Relaxed structures from a DFT study of interstitial O near the interface of amorphous HfO2 on monolayer WS2

They can include metastable forms and reference structures, such as a clean host or a free molecule. Learned potentials proposed many of the starting structures, and made any amorphous part.

A periodic cell (H8Hf46O97S32W16, charge -2), relaxed in r2SCAN+rVV10:
199
Lattice="12.6808 0 0 0 10.9819 0 0 0 19.6542" pbc="T T T"
S 1.704 1.532 1.441
S 7.99 1.526 1.405
S 11.217 1.531 1.397
S 0.124 4.266 1.435
S 9.608 4.256 1.427
S 11.198 6.989 1.411
S 0.13 9.751 1.407
S 9.612 9.753 1.401
S 4.839 1.541 1.484
S 3.28 4.289 1.512
S 6.41 4.283 1.478
S 1.706 7.009 1.47
S 4.833 7.042 1.543
S 7.985 7.006 1.466
S 3.289 9.761 1.474
S 6.425 9.767 1.493
W 9.618 0.608 2.931
W 0.1 0.601 2.975
W 3.254 0.611 3.033
W 6.445 0.621 3.028
W 11.199 3.35 2.983
W 1.682 3.35 3.034
W 8.025 3.353 2.988
W 0.1 6.094 3.003
W 9.603 6.091 2.983
W 1.686 8.844 3.016
W 8.034 8.849 3.012
W 11.206 8.839 2.955
W 4.854 3.362 3.063
W 3.262 6.108 3.082
W 6.431 6.101 3.061
W 4.854 8.861 3.077
S 8.087 1.521 4.513
S 11.171 1.508 4.526
S 11.175 7.017 4.523
S 0.083 9.756 4.543
S 9.642 9.769 4.524
S 1.641 1.507 4.569
S 4.838 1.516 4.594
S 0.076 4.266 4.573
S 3.257 4.262 4.635
S 6.468 4.257 4.609
S 9.615 4.263 4.554
S 1.652 7.024 4.606
S 4.859 7.024 4.649
S 8.048 7.021 4.585
S 3.243 9.769 4.612
S 6.473 9.778 4.611
H 6.023 1.237 6.602
O 6.902 1.56 6.836
H 11.205 7.435 7.011
H 8.141 0.362 7.156
O 2.402 2.02 7.256
O 11.964 2.584 7.338
O 11.653 10.697 7.317
H 6.199 5.414 7.45
O 12.091 7.543 7.379
O 9 10.903 7.366
O 1.518 4.753 7.625
O 6.602 6.297 7.551
Hf 10.491 1.352 7.729
O 3.539 6.606 7.665
O 5.248 3.884 7.851
O 4.179 9.77 7.855
O 1.77 9.764 7.998
O 8.997 2.753 8.24
Hf 0.931 2.852 8.335
Hf 3.519 4.7 8.314
O 10.966 5.055 8.324
Hf 2.983 0.521 8.4
Hf 12.478 9.359 8.395
O 4.966 1.05 8.477
O 7.423 8.964 8.511
Hf 6.624 2.578 8.598
Hf 0.052 5.837 8.598
Hf 3.13 8.204 8.67
Hf 5.826 10.186 8.938
O 1.207 7.503 9.138
O 0.916 1.126 9.334
Hf 7.1 7.021 9.271
O 7.379 0.586 9.384
O 9.002 6.412 9.391
O 10.574 8.783 9.415
Hf 8.983 10.034 9.414
Hf 9.523 4.331 9.485
O 10.428 0.614 9.572
O 2.876 3.168 9.616
O 7.395 4.388 9.589
O 5.169 8.056 9.617
O 0.483 4.24 9.911
O 3.574 5.529 10.201
O 2.996 0.146 10.412
O 0.275 9.718 10.378
O 12.098 6.523 10.497
O 5.889 2.503 10.559
O 11.008 3.134 10.574
O 2.945 8.282 10.82
Hf 10.086 7.288 10.927
O 8.314 8.486 10.867
O 5.618 10.52 10.877
O 6.383 6.187 11.111
Hf 1.014 0.505 11.218
O 8.428 2.607 11.172
Hf 0.747 7.968 11.198
Hf 4.513 6.937 11.324
Hf 10.167 1.543 11.383
O 10.139 5.294 11.373
O 8.768 10.864 11.378
Hf 6.968 1.026 11.463
Hf 2.833 3.952 11.47
Hf 6.755 4.107 11.548
Hf 12.064 4.632 11.63
Hf 3.873 10.129 11.924
O 1.39 5.345 12.018
O 1.661 2.272 12.132
O 11.493 8.238 12.159
O 11.918 0.747 12.294
O 4.77 4.209 12.312
O 5.111 8.55 12.543
O 1.879 10.176 12.526
Hf 8.141 9.254 12.775
O 9.143 7.345 13.015
O 6.699 2.387 13.132
O 8.083 4.638 13.079
O 1.379 7.826 13.068
O 4.35 0.543 13.173
O 3.634 6.5 13.164
O 6.996 10.817 13.229
O 9.684 1.632 13.387
O 12.165 3.549 13.4
O 9.821 9.779 13.587
O 2.675 3.964 13.731
O 12.069 6.121 13.695
Hf 1.675 6.018 14.008
Hf 10.925 7.892 14.072
Hf 11.054 0.303 14.196
Hf 1.19 2.555 14.165
O 5.908 5.906 14.229
Hf 8.405 2.969 14.308
Hf 4.539 4.402 14.448
Hf 7.937 6.241 14.416
Hf 4.901 7.686 14.372
O 7.067 8.272 14.435
Hf 1.478 9.394 14.422
Hf 5.779 0.843 14.489
O 12.124 9.516 14.62
O 1.576 0.491 14.71
O 3.441 9.056 14.878
O 4.671 2.46 15.18
Hf 11.443 4.739 15.196
O 9.877 6.138 15.168
O 12.318 1.725 15.396
O 0.822 4.518 15.355
O 1.272 7.477 15.42
O 10.06 3.238 15.513
O 7.695 4.484 15.549
O 3.344 5.784 15.494
O 7.413 1.746 15.598
O 5.601 10.263 15.744
O 10.062 0.496 15.88
O 9.76 8.685 15.94
O 2.144 2.549 16.145
O 11.87 6.513 16.448
O 5.138 7.753 16.398
O 7.732 6.88 16.514
O 5.178 4.452 16.646
Hf 6.988 8.848 16.612
O 1.534 9.628 16.691
Hf 1.166 0.679 16.753
Hf 3.799 9.47 16.884
Hf 11.101 2.057 17.08
Hf 4.119 2.426 17.131
Hf 10.049 7.078 17.134
O 11.712 4.056 17.2
O 3.232 0.49 17.341
Hf 1.108 3.945 17.324
Hf 0.714 7.689 17.274
O 7.957 10.484 17.253
Hf 7.087 5.026 17.357
Hf 10.139 10.144 17.427
O 11.959 0.087 17.46
Hf 3.696 5.946 17.461
Hf 7.634 1.519 17.556
O 2.966 7.87 17.84
O 1.514 5.886 17.88
O 5.688 1.556 17.966
O 11.486 8.433 17.965
O 0.435 2.179 18.057
O 3.129 3.962 18.083
O 7.736 3.405 18.187
O 5.552 9.335 18.202
O 9.64 1.244 18.254
O 9.062 5.625 18.257
O 8.827 8.452 18.306
O 5.558 6.069 18.535
H 9.446 4.832 18.649
H 5.772 10.173 18.632
H 5.704 6.926 18.958
H 8.668 8.207 19.224

A periodic cell (H8Hf46O97S32W16, charge -1, net moment 1 μB), relaxed in HSE06+D3(BJ):
199
Lattice="12.6808 0 0 0 10.9819 0 0 0 19.6542" pbc="T T T"
S 1.14 7.005 1.534
S 2.738 9.78 1.541
S 12.24 9.777 1.534
S 1.131 1.527 1.568
S 4.318 1.53 1.578
S 7.468 1.538 1.555
S 10.618 1.52 1.645
S 9.067 4.246 1.613
S 12.221 4.247 1.579
S 2.719 4.256 1.57
S 5.908 4.254 1.583
S 4.31 7.029 1.554
S 7.488 7.027 1.558
S 10.644 7.002 1.551
S 5.902 9.8 1.59
S 9.063 9.824 1.597
W 2.715 0.615 3.115
W 12.256 0.59 3.128
W 1.136 3.35 3.131
W 4.307 3.359 3.122
W 2.73 6.101 3.094
W 5.897 6.116 3.104
W 9.059 6.109 3.12
W 12.241 6.098 3.101
W 1.149 8.843 3.073
W 10.673 8.84 3.088
W 4.306 8.856 3.106
W 7.48 8.852 3.113
W 5.917 0.646 3.155
W 8.981 0.652 3.187
W 7.471 3.323 3.159
W 10.655 3.362 3.17
S 1.157 7.021 4.636
S 4.309 7.024 4.646
S 10.653 7.021 4.645
S 12.26 9.722 4.626
S 2.717 9.756 4.648
S 1.139 1.515 4.673
S 4.288 1.534 4.679
S 10.655 1.504 4.709
S 2.732 4.284 4.664
S 5.878 4.302 4.669
S 9.06 4.293 4.704
S 12.253 4.297 4.685
S 7.473 7.03 4.659
S 9.075 9.724 4.655
S 5.892 9.754 4.679
S 7.407 1.57 4.769
O 7.256 1.668 6.315
H 11.353 7.385 6.931
H 8.427 0.19 7.049
O 2.533 1.967 7.248
H 9.272 3.338 7.198
O 12.164 2.571 7.343
O 11.972 10.608 7.311
O 9.264 10.8 7.345
H 6.338 5.378 7.446
O 12.203 7.461 7.374
Hf 10.849 1.18 7.603
O 1.654 4.725 7.64
O 6.745 6.249 7.568
O 3.681 6.587 7.649
O 5.338 3.842 7.78
O 4.332 9.727 7.834
O 9.241 2.787 7.992
O 1.939 9.703 7.996
Hf 3.114 0.447 8.335
O 5.155 1.02 8.314
Hf 3.638 4.71 8.299
Hf 1.124 2.817 8.368
O 11.063 4.981 8.363
Hf 0.002 9.22 8.439
Hf 6.604 2.498 8.504
O 7.599 8.95 8.476
Hf 0.153 5.775 8.584
Hf 3.286 8.17 8.664
Hf 5.995 10.149 8.863
O 1.339 7.458 9.102
O 7.54 0.601 9.214
Hf 7.252 7.027 9.247
O 1.093 1.073 9.327
O 10.74 8.773 9.412
Hf 9.16 10.02 9.383
O 10.578 0.632 9.495
O 7.551 4.258 9.497
O 9.129 6.359 9.455
O 3.026 3.175 9.602
Hf 9.661 4.333 9.603
O 5.341 8.044 9.593
O 0.637 4.22 9.924
O 3.726 5.523 10.182
O 3.196 0.112 10.344
O 0.487 9.646 10.392
O 6.029 2.469 10.461
O 12.232 6.496 10.466
O 11.172 3.135 10.602
O 3.112 8.233 10.793
O 8.488 8.487 10.849
O 5.826 10.516 10.791
Hf 10.251 7.287 10.945
O 6.536 6.135 11.03
O 8.622 2.596 11.056
Hf 1.214 0.469 11.216
Hf 0.924 7.878 11.209
Hf 10.36 1.513 11.342
Hf 4.678 6.912 11.315
O 8.919 10.872 11.3
Hf 7.15 1.023 11.392
O 10.307 5.285 11.4
Hf 2.982 3.959 11.462
Hf 6.895 4.075 11.496
Hf 12.239 4.626 11.646
Hf 4.08 10.129 11.872
O 1.554 5.396 11.991
O 1.843 2.259 12.11
O 11.677 8.201 12.141
O 12.098 0.723 12.237
O 4.936 4.205 12.27
O 5.287 8.54 12.497
O 2.122 10.19 12.515
Hf 8.312 9.257 12.756
O 6.903 2.377 13.024
O 8.209 4.64 13.034
O 9.322 7.353 12.997
O 4.573 0.568 13.073
O 1.574 7.838 13.06
O 3.825 6.492 13.161
O 7.176 10.828 13.161
O 9.86 1.644 13.323
O 12.365 3.552 13.386
O 9.998 9.786 13.537
O 2.839 3.987 13.69
O 12.252 6.125 13.696
Hf 1.841 6.031 14.012
Hf 11.1 7.908 14.068
Hf 11.231 0.317 14.162
Hf 1.378 2.559 14.152
O 6.083 5.929 14.209
Hf 8.59 2.988 14.272
Hf 5.086 7.712 14.348
Hf 5.96 0.859 14.431
Hf 4.7 4.445 14.438
Hf 8.117 6.246 14.404
O 7.248 8.277 14.402
Hf 1.661 9.406 14.407
O 12.306 9.543 14.549
O 1.759 0.498 14.685
O 3.617 9.053 14.854
O 4.86 2.481 15.131
Hf 11.624 4.753 15.2
O 10.063 6.162 15.154
O 1.002 4.518 15.339
O 12.499 1.724 15.357
O 1.408 7.493 15.402
O 7.589 1.756 15.531
O 10.242 3.248 15.454
O 7.885 4.507 15.521
O 3.496 5.787 15.49
O 5.776 10.262 15.663
O 10.245 0.503 15.836
O 10.023 8.68 15.913
O 2.329 2.554 16.113
O 5.302 7.768 16.376
O 12.05 6.472 16.487
O 7.917 6.92 16.507
O 5.355 4.485 16.6
Hf 7.122 8.872 16.59
Hf 1.354 0.685 16.727
O 1.714 9.634 16.66
Hf 3.957 9.468 16.862
Hf 11.288 2.047 17.047
Hf 4.305 2.424 17.095
Hf 10.25 7.09 17.149
O 11.896 4.027 17.17
O 8.143 10.473 17.189
O 3.411 0.497 17.3
Hf 1.296 3.941 17.305
Hf 7.269 5.043 17.342
Hf 0.903 7.679 17.277
O 12.14 0.097 17.424
Hf 10.334 10.149 17.388
Hf 7.814 1.518 17.502
Hf 3.871 5.943 17.465
O 3.126 7.872 17.813
O 5.871 1.543 17.906
O 1.712 5.872 17.877
O 0.625 2.174 18.019
O 11.712 8.43 17.951
O 7.894 3.401 18.127
O 3.321 3.951 18.052
O 9.808 1.237 18.2
O 9.226 5.631 18.248
O 5.711 9.401 18.151
O 9.113 8.499 18.337
O 5.723 6.028 18.546
H 5.9 10.246 18.573
H 9.588 4.858 18.686
H 5.889 6.743 19.164
H 9.036 8.369 19.284

A periodic cell (H8Hf46O97S32W16, charge -2), relaxed in HSE06+D3(BJ):
199
Lattice="12.6808 0 0 0 10.9819 0 0 0 19.6542" pbc="T T T"
S 1.714 1.606 1.437
S 8.004 1.601 1.414
S 11.224 1.606 1.401
S 0.129 4.34 1.436
S 9.62 4.331 1.435
S 11.207 7.064 1.419
S 0.137 9.826 1.407
S 9.62 9.826 1.407
S 4.854 1.616 1.48
S 3.292 4.363 1.502
S 6.427 4.356 1.48
S 1.713 7.082 1.466
S 4.849 7.116 1.535
S 8 7.079 1.471
S 3.298 9.836 1.469
S 6.438 9.843 1.488
W 9.628 0.681 2.925
W 11.216 8.915 2.946
W 0.112 0.677 2.96
W 3.267 0.686 3.013
W 6.455 0.694 3.015
W 1.693 3.425 3.013
W 4.865 3.436 3.043
W 8.037 3.427 2.981
W 11.21 3.423 2.975
W 0.111 6.168 2.99
W 6.442 6.175 3.047
W 9.614 6.165 2.978
W 1.696 8.919 2.998
W 8.043 8.923 3
W 3.273 6.182 3.058
W 4.865 8.937 3.055
S 1.657 1.584 4.537
S 8.095 1.595 4.496
S 11.187 1.579 4.5
S 0.092 4.339 4.545
S 9.627 4.336 4.534
S 11.189 7.093 4.502
S 0.097 9.833 4.515
S 9.651 9.843 4.501
S 4.849 1.592 4.564
S 3.267 4.337 4.596
S 6.475 4.331 4.581
S 1.666 7.099 4.572
S 4.866 7.099 4.613
S 8.056 7.095 4.561
S 3.254 9.845 4.577
S 6.48 9.851 4.58
H 6.039 1.234 6.58
O 6.906 1.549 6.841
H 11.231 7.415 6.972
H 8.142 0.362 7.17
O 2.387 1.988 7.263
O 11.642 10.675 7.321
O 11.957 2.562 7.352
O 12.099 7.528 7.365
O 8.992 10.893 7.378
H 6.196 5.396 7.469
O 1.514 4.734 7.639
O 6.609 6.27 7.559
Hf 10.489 1.331 7.744
O 3.519 6.586 7.689
O 5.234 3.872 7.871
O 4.164 9.754 7.865
O 1.757 9.746 7.995
O 9.014 2.737 8.246
Hf 0.927 2.835 8.339
Hf 3.509 4.686 8.34
O 10.949 5.065 8.316
Hf 2.965 0.497 8.403
Hf 12.466 9.339 8.395
O 4.954 1.029 8.478
O 7.411 8.953 8.523
Hf 6.6 2.554 8.604
Hf 0.039 5.822 8.602
Hf 3.11 8.193 8.67
Hf 5.813 10.174 8.94
O 1.186 7.496 9.142
O 0.92 1.113 9.345
Hf 7.09 7.014 9.273
O 7.365 0.562 9.395
O 8.979 6.389 9.406
O 10.564 8.758 9.412
Hf 8.975 10.015 9.42
Hf 9.524 4.317 9.478
O 10.418 0.588 9.583
O 2.849 3.165 9.632
O 7.401 4.334 9.601
O 5.16 8.036 9.615
O 0.434 4.22 9.895
O 3.576 5.493 10.232
O 2.986 0.12 10.416
O 0.264 9.706 10.377
O 12.103 6.503 10.506
O 5.883 2.477 10.571
O 10.979 3.116 10.591
O 2.938 8.259 10.809
Hf 10.085 7.266 10.923
O 8.318 8.464 10.875
O 5.607 10.491 10.877
O 6.364 6.155 11.094
Hf 1.012 0.485 11.223
O 8.41 2.566 11.204
Hf 0.737 7.962 11.201
Hf 4.505 6.927 11.318
Hf 10.152 1.519 11.392
O 10.142 5.28 11.369
O 8.756 10.839 11.383
Hf 6.956 0.998 11.472
Hf 2.851 3.918 11.5
Hf 6.756 4.075 11.555
Hf 12.058 4.608 11.63
Hf 3.868 10.114 11.93
O 1.387 5.285 12.028
O 1.669 2.241 12.148
O 11.487 8.212 12.157
O 11.912 0.731 12.294
O 4.78 4.16 12.339
O 1.873 10.145 12.524
O 5.08 8.523 12.552
Hf 8.146 9.233 12.781
O 9.139 7.328 13.025
O 6.702 2.352 13.147
O 8.074 4.614 13.094
O 1.386 7.792 13.062
O 4.36 0.527 13.167
O 3.638 6.455 13.158
O 6.988 10.784 13.229
O 9.687 1.609 13.394
O 12.168 3.532 13.405
O 9.823 9.756 13.59
O 2.678 3.936 13.744
O 12.07 6.101 13.71
Hf 1.67 5.989 14.005
Hf 10.92 7.875 14.069
Hf 11.058 0.28 14.193
Hf 1.186 2.532 14.17
O 5.909 5.884 14.239
Hf 8.408 2.947 14.315
Hf 7.937 6.22 14.43
Hf 4.887 7.65 14.372
O 7.058 8.246 14.436
Hf 1.476 9.363 14.421
Hf 5.781 0.826 14.488
Hf 4.539 4.381 14.457
O 12.126 9.495 14.598
O 1.564 0.458 14.713
O 3.437 9.027 14.88
O 4.672 2.435 15.192
Hf 11.447 4.719 15.204
O 9.884 6.127 15.176
O 12.318 1.698 15.395
O 0.824 4.486 15.357
O 1.25 7.452 15.414
O 10.064 3.22 15.508
O 3.345 5.772 15.491
O 7.414 1.723 15.603
O 7.701 4.469 15.559
O 5.592 10.245 15.747
O 10.072 0.469 15.88
O 9.804 8.656 15.943
O 2.139 2.513 16.146
O 5.127 7.739 16.397
O 11.874 6.454 16.488
O 7.726 6.873 16.525
O 5.172 4.435 16.646
Hf 6.96 8.835 16.607
O 1.536 9.597 16.687
Hf 1.166 0.649 16.752
Hf 3.788 9.438 16.885
Hf 11.104 2.023 17.076
Hf 4.116 2.387 17.136
Hf 10.064 7.059 17.145
O 11.717 4.009 17.199
O 7.957 10.449 17.25
O 3.225 0.461 17.346
Hf 1.106 3.909 17.325
Hf 0.721 7.65 17.276
Hf 7.086 5.006 17.362
Hf 10.146 10.118 17.423
O 11.959 0.064 17.464
Hf 3.688 5.91 17.462
Hf 7.634 1.49 17.558
O 2.956 7.836 17.837
O 1.526 5.847 17.884
O 5.688 1.527 17.969
O 11.515 8.403 17.964
O 0.44 2.144 18.055
O 3.127 3.924 18.077
O 9.635 1.215 18.246
O 7.723 3.379 18.181
O 5.54 9.319 18.202
O 9.055 5.605 18.258
O 8.884 8.442 18.327
O 5.541 6.029 18.544
H 5.753 10.159 18.622
H 9.434 4.82 18.66
H 5.68 6.856 19.012
H 8.73 8.216 19.245

A periodic cell (H16Hf92O193S64W32, charge -1, net moment 1 μB), relaxed in HSE06+D3(BJ):
397
Lattice="12.6809 10.9819 0 -12.6808 10.9819 0 0 0 19.6542" pbc="T T T"
S 1.191 1.475 1.548
S -0.396 4.212 1.544
S -5.155 6.991 1.546
S -1.989 6.966 1.532
S 1.185 6.96 1.523
S 4.341 6.97 1.539
S 7.524 6.952 1.523
S -9.891 9.727 1.541
S -0.401 9.727 1.531
S 2.771 9.727 1.522
S 5.931 9.724 1.534
S 9.114 9.73 1.525
S 4.341 12.464 1.532
S 7.522 12.463 1.523
S 5.938 15.204 1.536
S -1.983 17.918 1.521
S 1.191 17.936 1.526
S -0.382 20.702 1.503
S -3.559 4.218 1.551
S 2.767 4.206 1.56
S -6.734 9.744 1.596
S -3.577 9.779 1.608
S -2.024 12.444 1.639
S -8.32 12.458 1.578
S -5.179 12.464 1.556
S 1.168 12.456 1.555
S 10.707 12.47 1.557
S -6.738 15.18 1.57
S -3.57 15.166 1.592
S -0.412 15.173 1.564
S 2.757 15.193 1.558
S 4.35 17.969 1.557
W -1.968 19.768 3.043
W -0.393 0.548 3.087
W -1.979 3.314 3.109
W 1.18 3.3 3.111
W -6.738 6.056 3.088
W -3.577 6.054 3.088
W -0.398 6.051 3.082
W 2.767 6.05 3.087
W 5.934 6.062 3.084
W -8.329 8.805 3.114
W -5.157 8.801 3.12
W -1.964 8.79 3.087
W 1.191 8.793 3.067
W 4.351 8.804 3.078
W 7.515 8.792 3.059
W -9.924 11.543 3.113
W -0.382 11.52 3.123
W 2.764 11.548 3.093
W 5.935 11.548 3.079
W 9.102 11.549 3.077
W -8.335 14.29 3.118
W -5.171 14.258 3.147
W 1.182 14.279 3.12
W 4.357 14.286 3.09
W 7.523 14.289 3.08
W -3.579 17.035 3.089
W -0.393 17.026 3.085
W 2.773 17.031 3.091
W 1.192 19.774 3.065
W -6.729 11.574 3.159
W -3.662 11.589 3.19
W -1.982 14.292 3.154
S -3.58 4.225 4.645
S -5.157 6.962 4.648
S -1.99 6.959 4.628
S 1.193 6.969 4.629
S 4.353 6.979 4.631
S 7.519 6.984 4.625
S -9.928 9.703 4.648
S -0.374 9.673 4.626
S 2.769 9.707 4.63
S 5.944 9.712 4.628
S 9.116 9.683 4.573
S 10.684 12.441 4.64
S 4.359 12.455 4.639
S 7.516 12.458 4.632
S 5.944 15.206 4.632
S 4.36 17.944 4.644
S -1.988 17.956 4.612
S 1.195 17.951 4.63
S -0.392 20.663 4.598
S 1.162 1.462 4.651
S -0.397 4.239 4.652
S 2.766 4.233 4.658
S -6.744 9.702 4.688
S -3.558 9.677 4.662
S -1.982 12.444 4.701
S 1.191 12.443 4.662
S -8.358 12.467 4.681
S -6.76 15.238 4.658
S -3.576 15.231 4.684
S -0.383 15.227 4.671
S 2.787 15.205 4.65
S -5.244 12.516 4.769
O -5.444 12.648 6.305
H 8.998 10.114 6.697
H -1.398 7.438 6.946
H -1.374 18.393 6.945
H -4.282 11.236 7.057
H -3.685 3.395 7.165
O -10.228 13.001 7.24
O 2.531 12.994 7.244
H -3.415 14.364 7.189
O -0.737 10.638 7.296
O 11.879 10.658 7.289
O -3.447 10.844 7.339
O -0.529 13.585 7.336
O -0.646 2.569 7.351
O -0.538 7.499 7.372
O 9.139 10.774 7.379
H -6.404 16.412 7.421
O -0.517 18.492 7.368
O 6.711 6.288 7.538
H 6.325 16.388 7.486
O 1.571 4.753 7.629
O -5.956 6.281 7.601
O 3.624 6.61 7.648
Hf -1.85 12.198 7.601
Hf 10.704 12.173 7.568
O 1.645 15.751 7.643
O 3.655 17.608 7.665
O -8.398 9.782 7.831
O 4.315 9.773 7.84
O -7.404 14.864 7.78
O 5.351 14.853 7.817
O 8.933 13.782 7.925
O 1.916 9.748 7.989
O -10.794 9.765 7.977
O -3.452 13.812 7.982
Hf 3.564 4.728 8.295
Hf -9.618 11.49 8.334
Hf 3.103 11.472 8.334
O -7.574 12.053 8.306
O 5.178 12.053 8.283
Hf 3.633 15.725 8.31
Hf 1.019 2.846 8.352
O -1.688 4.986 8.359
Hf -0.023 9.258 8.434
Hf 1.11 13.842 8.362
O -1.645 16.017 8.353
Hf -0.046 20.263 8.421
O -5.121 8.99 8.485
O 7.564 8.969 8.494
Hf -6.128 13.525 8.503
Hf 0.085 5.812 8.58
Hf 0.131 16.8 8.585
Hf -9.439 8.222 8.655
Hf 3.253 8.207 8.654
Hf 6.592 13.556 8.69
Hf -6.727 10.195 8.853
Hf 5.978 10.198 8.871
O 1.293 7.493 9.085
O 1.294 18.5 9.089
Hf 7.205 7.032 9.241
O -5.183 11.627 9.203
O 1.027 1.112 9.321
Hf -5.467 7.074 9.283
O 7.498 11.643 9.284
O 1.083 12.094 9.319
O -1.973 8.815 9.414
Hf 9.099 10.042 9.431
Hf -3.555 10.061 9.375
O -3.585 17.388 9.449
O -1.982 19.805 9.42
O -3.581 6.409 9.458
O -2.128 11.648 9.49
O 10.453 11.692 9.466
O -5.166 15.293 9.485
O 2.948 3.202 9.599
Hf -3.074 4.389 9.634
O -7.382 8.092 9.593
O 5.303 8.066 9.584
O 3.004 14.195 9.607
O 7.49 15.332 9.598
Hf -3.047 15.359 9.591
O 0.555 4.248 9.908
O 0.596 15.239 9.909
O 3.691 5.539 10.181
O 3.722 16.527 10.197
O -9.54 11.148 10.339
O 3.187 11.133 10.342
O 0.462 9.685 10.386
O 0.431 20.683 10.374
O -0.491 6.532 10.464
O -6.69 13.494 10.452
O -0.471 17.52 10.469
O -1.578 3.178 10.613
O 5.954 13.505 10.558
O -1.544 14.158 10.594
O 3.071 8.265 10.778
O 5.806 10.538 10.807
O -6.906 10.568 10.778
O 3.065 19.263 10.779
O -4.228 8.527 10.852
O 8.453 8.523 10.869
Hf -2.463 18.305 10.949
O 6.493 6.163 11.032
Hf -2.463 7.34 10.951
O -4.096 13.616 11.042
O -6.181 6.213 11.093
O 8.553 13.608 11.067
Hf 0.889 7.913 11.199
Hf -11.516 11.498 11.211
Hf 1.189 11.49 11.21
Hf 0.88 18.926 11.2
Hf 4.634 6.948 11.304
Hf -8.051 6.971 11.318
O -3.796 10.912 11.291
O 8.877 10.909 11.342
Hf -2.352 12.535 11.333
O -2.42 5.33 11.4
Hf -5.564 12.042 11.38
Hf 10.301 12.535 11.354
O -2.404 16.305 11.39
Hf 2.954 3.983 11.464
Hf 7.101 12.033 11.463
Hf 2.97 14.966 11.481
Hf -5.818 15.093 11.493
Hf 6.859 15.128 11.587
Hf -0.469 15.643 11.642
Hf -0.483 4.66 11.651
Hf -8.647 10.182 11.866
Hf 4.056 10.169 11.884
O 1.513 5.414 11.982
O 1.533 16.383 11.992
O 1.795 2.293 12.113
O -1.033 8.243 12.14
O 1.824 13.271 12.114
O -1.042 19.228 12.144
O -0.639 0.755 12.227
O -0.61 11.744 12.226
O -7.778 15.198 12.272
O 4.908 15.226 12.318
O -7.45 8.598 12.504
O 5.242 8.566 12.502
O -10.615 10.216 12.499
O 2.1 10.236 12.515
Hf -4.401 9.296 12.759
Hf 8.278 9.283 12.781
O -3.391 7.394 13.008
O 1.545 7.874 13.049
O -5.812 13.388 13.016
O -4.5 15.648 13.025
O -3.391 18.365 13.002
O -4.48 4.683 13.074
O 3.783 6.512 13.144
O -5.553 10.858 13.143
O -8.163 11.597 13.071
O 4.587 11.601 13.059
O 6.878 13.409 13.079
O 1.531 18.847 13.051
O 7.158 10.864 13.216
O 3.788 17.519 13.166
O -2.854 12.658 13.312
O 9.822 12.674 13.336
O -0.358 3.586 13.391
O -0.348 14.56 13.379
O -2.715 9.827 13.537
O 9.968 9.816 13.547
O 2.802 4.017 13.691
O -0.465 6.158 13.693
O 2.814 14.998 13.706
O -0.467 17.131 13.676
Hf 1.808 6.064 14.003
Hf 1.807 17.042 14.008
Hf -1.61 7.948 14.071
Hf -1.612 18.915 14.071
Hf 1.339 2.592 14.155
O 6.047 5.948 14.195
O -6.632 5.966 14.232
Hf -1.479 11.34 14.155
Hf 11.195 11.331 14.163
Hf 1.351 13.573 14.155
Hf -7.636 7.753 14.347
Hf -4.126 13.994 14.264
Hf 8.562 14.01 14.316
Hf 4.665 4.467 14.431
Hf -4.595 6.299 14.434
Hf 5.043 7.724 14.351
O -5.471 8.319 14.405
O 7.205 8.302 14.407
Hf 1.634 9.442 14.404
Hf -6.761 11.874 14.418
Hf -4.603 17.25 14.397
Hf 1.62 20.417 14.398
O -0.4 9.587 14.537
Hf 5.928 11.88 14.474
Hf 4.666 15.461 14.474
O -0.415 20.555 14.563
O -10.968 11.509 14.679
O 1.739 11.518 14.691
O 3.593 9.09 14.849
O -9.11 9.09 14.855
O -7.858 13.488 15.13
O -2.659 17.16 15.145
Hf -1.086 4.79 15.21
O -2.646 6.199 15.167
O 4.82 13.493 15.165
Hf -1.093 15.758 15.182
O 0.972 4.551 15.341
O 0.964 15.532 15.335
O -0.221 1.755 15.364
O 1.376 7.528 15.391
O -0.211 12.739 15.357
O -2.473 14.254 15.447
O 1.376 18.506 15.396
O -2.468 3.284 15.484
O 3.477 5.837 15.476
O -5.127 12.756 15.521
O -4.837 15.504 15.511
O 3.452 16.8 15.501
O -4.829 4.555 15.552
O -6.948 10.296 15.65
O 7.55 12.785 15.571
O 5.738 10.304 15.695
O -2.465 11.518 15.832
O 10.206 11.516 15.837
O -2.659 8.711 15.913
O 9.953 8.706 15.906
O 2.291 2.579 16.112
O 2.294 13.572 16.125
O -7.433 7.805 16.38
O 5.278 7.8 16.375
O -0.678 17.507 16.45
O -0.649 6.497 16.494
O 7.877 6.925 16.491
O -4.802 6.977 16.525
Hf -5.619 8.919 16.584
Hf 7.104 8.892 16.6
O -7.363 15.49 16.595
O 5.317 15.505 16.625
O -11.017 9.662 16.659
O 1.691 9.668 16.654
Hf -11.374 11.695 16.726
Hf 1.323 11.702 16.731
Hf -8.78 9.497 16.864
Hf 3.933 9.504 16.86
Hf -1.429 13.065 17.043
Hf -1.429 2.079 17.057
Hf -8.412 13.426 17.092
Hf 4.262 13.441 17.125
Hf -2.489 18.089 17.13
O -0.811 4.058 17.183
Hf -2.441 7.13 17.16
O -4.568 10.489 17.191
O 8.1 10.522 17.195
O -0.828 15.053 17.162
Hf 1.265 3.968 17.308
Hf 0.887 7.711 17.273
O -9.316 11.506 17.303
O 3.376 11.514 17.317
Hf 1.251 14.962 17.304
Hf -5.45 16.04 17.332
Hf 0.846 18.696 17.265
Hf -5.449 5.093 17.366
Hf -2.366 10.182 17.385
Hf 10.279 10.177 17.376
O -0.568 11.114 17.425
O 12.091 11.105 17.43
Hf 3.842 5.97 17.456
Hf -4.898 12.52 17.492
Hf 7.77 12.543 17.538
Hf 3.824 16.966 17.472
O 3.102 7.902 17.808
O 3.075 18.89 17.824
O 1.693 5.899 17.872
O -6.843 12.54 17.9
O 5.827 12.56 17.948
O 1.653 16.896 17.873
O 0.592 2.198 18.025
O 3.292 3.974 18.049
O -0.967 8.461 17.952
O 0.58 13.196 18.021
O -1.048 19.434 17.951
O -7.025 9.461 18.147
O -4.821 14.4 18.121
O 3.273 14.978 18.066
O -3.476 5.663 18.243
O 5.684 9.425 18.158
O -2.905 12.247 18.196
O 9.766 12.261 18.211
O 7.839 14.43 18.165
O 8.998 8.507 18.285
O -3.498 16.637 18.252
O -3.543 8.539 18.363
O 5.695 6.052 18.538
H -6.843 10.326 18.532
H 5.875 10.285 18.548
O -7 6.09 18.552
H -3.11 4.88 18.659
H -3.133 15.859 18.679
H -6.839 6.842 19.125
H 5.862 6.793 19.126
H 8.877 8.364 19.224
H -3.579 8.426 19.314
